DFT results

Cr2Pd5Pt in I4/mmm
functional: MACE-MPA-0 (machine-learned potential)
remark: not the ground state
mean atomic volume: 15.1 Å3/atom

Hf2Ag5Au3 in Amm2
functional: DFT-LDA
mean atomic volume: 17.1 Å3/atom

La2Mn4RhB4 in Fmmm
functional: MACE-MPA-0 (machine-learned potential)
mean atomic volume: 13.4 Å3/atom

BaAgF6 in C2/m
functional: SG4
mean atomic volume: 15.0 Å3/atom